DFT results

Formula; Symmetry; Theory; Remark; Average volume per atom [Å³/atom]
AgMg2GaO4; I-42m, No. 121; HISS; -; 12.5
Lu5Co4Cu; P4/mmm, No. 123; HSE; doubtful; 19.4